Simulation summary

[HSE] CaLaIrCu (space group Amm2, #38): transverse wave speed c_T in a polycrystalline solid = 1.939 km s⁻¹, θ_D from elastic constants = 224.0 K
[SOGGA] Hg3NBr3 (space group Pm): transverse wave speed c_T in a polycrystalline solid = 0.851 km s⁻¹, θ_D from elastic constants = 96.71 K
[GFN1-xTB (tight binding)] In5As4P (space group Imm2): transverse wave speed c_T in a polycrystalline solid = 1.706 km s⁻¹, θ_D from elastic constants = 189.2 K
[GGA-PBEsol] CeZrPd₂Sb₂ (space group P3̄m1, #164) (remark: not the ground state): transverse wave speed c_T in a polycrystalline solid = 2.150 km s⁻¹, θ_D from elastic constants = 259.4 K
[GGA-PBEsol] HgAlTeBr (space group P3m1): transverse wave speed c_T in a polycrystalline solid = 1.174 km s⁻¹, θ_D from elastic constants = 120.7 K
[SevenNet-0+D3(BJ) (machine-learned potential)] Zn₆Se₂Te₃S (space group P1, #1): transverse wave speed c_T in a polycrystalline solid = 1.697 km s⁻¹, θ_D from elastic constants = 195.5 K
[PET-OMAD-S (machine-learned potential)] Mo₄Sn₃PbO₁₆ (space group R3, #146): transverse wave speed c_T in a polycrystalline solid = 1.750 km s⁻¹, θ_D from elastic constants = 227.2 K
[r²SCAN] Al₃Ga₃P₄As₂ (space group P3m1, #156): transverse wave speed c_T in a polycrystalline solid = 3.758 km s⁻¹, θ_D from elastic constants = 448.7 K
[GGA-PBEsol] ScTaO₄ (space group Cmmm, #65): transverse wave speed c_T in a polycrystalline solid = 3.759 km s⁻¹, θ_D from elastic constants = 549.0 K
[GGA-PBEsol] Pt₄AlGe₃ (space group Pm, #6): transverse wave speed c_T in a polycrystalline solid = 2.242 km s⁻¹, θ_D from elastic constants = 297.3 K
[MACE-MPA-0+D3(BJ) (machine-learned potential)] Hg6SeS5 (space group P1): transverse wave speed c_T in a polycrystalline solid = 1.327 km s⁻¹, θ_D from elastic constants = 151.6 K
[GGA-PBEsol] ordered Ge₀.₂₅Sn₀.₅Si₀.₂₅O₂ (space group Cmm2, #35): transverse wave speed c_T in a polycrystalline solid = 4.323 km s⁻¹, θ_D from elastic constants = 657.7 K